First-principles data

1. α-cristobalite SiO2(101) with 4.9 single silanols per nm², band of the Si-O stretch of OH bonded to Si (mixed with the motion of the slab's own bonds; the lower in wavenumber of 2 such; one mode per cell) at the reacting site before the step O-HfCl3* + N2H4 → O-HfCl2(NHNH2)* + HCl (earlier: HfCl4 binds at O-H and loses Cl as HCl), 1.6 nm² cell: rev-vdW-DF2 (remark: not checked against measurements) infrared intensity (per cell, field normal to the surface) 41 km/mol